Simulation summary

Formula & Space group & Functional & Result & measured \\
\hline
tetragonal LuOCl (lutetium oxide chloride) & P4/nmm, no. 129 & r²SCAN+D4 & mass per unit volume 7.87 g cm⁻³; energy relative to competing phases 60 meV atom⁻¹ & - \\
monoclinic Tl$_{4}$SrV$_{2}$O$_{8}$ & C2, no. 5 & r²SCAN+rVV10 & mass per unit volume 7.17 g cm⁻³; energy relative to competing phases 3 meV atom⁻¹; cohesive energy per atom 5.06 eV atom⁻¹ & - \\
Ba3MgTa2O9 & P-3m1 & r²SCAN+rVV10 & mass per unit volume 7.69 g cm⁻³; energy relative to competing phases -81 meV atom⁻¹; cohesive energy per atom 6.77 eV atom⁻¹ & density = 7.637 g/cm³ (perovskite, theoretical density from lattice constants) \\
cubic MgRh$_{2}$In & Fm-3m, no. 225 & r2SCAN & mass per unit volume 9.20 g cm⁻³; energy relative to competing phases -26 meV atom⁻¹; cohesive energy per atom 4.35 eV atom⁻¹; total DOS at the Fermi energy 0.32 per eV per atom & - \\